DFT results

compound & case & functional & remark & H binding energy, E$_{F}$ at the valence band top of GaN, reference interstitial H 5.1 Å into GaN, positive when bound [eV] & binding energy of H (positive for bound) referenced to the H interstitial 5.1 Å deep in GaN, E$_{F}$ at midgap of GaN [eV] & H trapping energy relative to the H interstitial 5.1 Å into GaN (positive = bound), E$_{F}$ = E$_{C}$ of GaN [eV] \\
\hline
Zn on Ga's site with added H near the interface of Al2O3 on GaN(0001) & 3.4 Å from the Al$_{2}$O$_{3}$/Ga-face GaN(0001) interface (interface 1), on the GaN side & DFT (r2SCAN) & one site in one model; not checked against measurements & 1.00 & 1.20 & 0.98 \\